First-principles data

Task: estimate the r2SCAN meta-GGA result for La2CuAuAl6 in P4mm.
Answer: small-sphere absorption in water over the 400–700 nm range 13 μm²/μm³ and small-sphere absorption in water over the 700–1350 nm range 4.5 μm²/μm³

Task: estimate the r2SCAN meta-GGA result for TaMo4Si3 in I4/mcm.
Answer: small-sphere absorption in water over the 400–700 nm range 13 μm²/μm³ and small-sphere absorption in water over the 700–1350 nm range 4.1 μm²/μm³

Q: What does r2SCAN meta-GGA give for CdPt2Si in Pmmn, No. 59?
A: The small-sphere absorption in water over the 400–700 nm range is 15 μm²/μm³ and the small-sphere absorption in water over the 700–1350 nm range is 6.8 μm²/μm³.

Q: What does r2SCAN meta-GGA give for Ga3InMg4Ba2 in P-4m2, No. 115?
A: The small-sphere absorption in water over the 400–700 nm range is 17 μm²/μm³ and the small-sphere absorption in water over the 700–1350 nm range is 9.1 μm²/μm³.

Q: What does r2SCAN meta-GGA give for NbTaTiZr in F-43m, No. 216?
A: The small-sphere absorption in water over the 400–700 nm range is 16 μm²/μm³ and the small-sphere absorption in water over the 700–1350 nm range is 5.0 μm²/μm³.

Task: estimate the r2SCAN meta-GGA result for Sr2IrCu3Sn4 in P-4m2.
Answer: small-sphere absorption in water over the 400–700 nm range 25 μm²/μm³ and small-sphere absorption in water over the 700–1350 nm range 4.7 μm²/μm³

Task: estimate the r2SCAN meta-GGA result for In2Pd4MgY in R-3m, No. 166.
Answer: small-sphere absorption in water over the 400–700 nm range 28 μm²/μm³ and small-sphere absorption in water over the 700–1350 nm range 5.2 μm²/μm³

Q: What does r2SCAN+rVV10 give for HgSr2Li3Sb4 in P-4m2, No. 115?
A: The small-sphere absorption in water over the 400–700 nm range is 13 μm²/μm³ and the small-sphere absorption in water over the 700–1350 nm range is 11 μm²/μm³.

Q: What does r2SCAN meta-GGA give for Ga2ZnMg6 in Immm, No. 71?
A: The small-sphere absorption in water over the 400–700 nm range is 13 μm²/μm³ and the small-sphere absorption in water over the 700–1350 nm range is 6.6 μm²/μm³.

Task: estimate the r2SCAN meta-GGA result for InBa2 in I4/mmm, No. 139.
Answer: small-sphere absorption in water over the 400–700 nm range 36 μm²/μm³ and small-sphere absorption in water over the 700–1350 nm range 9.4 μm²/μm³

Q: What does r2SCAN meta-GGA give for MoZrSi in I4/mmm, No. 139?
A: The small-sphere absorption in water over the 400–700 nm range is 13 μm²/μm³ and the small-sphere absorption in water over the 700–1350 nm range is 4.1 μm²/μm³.

Task: estimate the r2SCAN meta-GGA result for orthorhombic tungsten semicarbide.
Answer: small-sphere absorption in water over the 400–700 nm range 13 μm²/μm³ and small-sphere absorption in water over the 700–1350 nm range 3.9 μm²/μm³